First-principles data

Formula, System, Theory, Remark, Phonon thermal conductivity at 300 K with mean free paths limited to 20 nm by boundary scattering [W/mK], Phonon thermal conductivity at 300 K with mean free paths limited to 100 nm by boundary scattering [W/mK], Phonon thermal conductivity at 300 K with mean free paths limited to 1000 nm by boundary scattering [W/mK]
cubic AlAs, "P(As), neutral, 1e20 defects/cm³", PBEsol (partly with r2SCAN force constants) + T-matrix and Boltzmann transport, the same calculation in r2SCAN missed its lab check, 7.10, 16.2, 33.4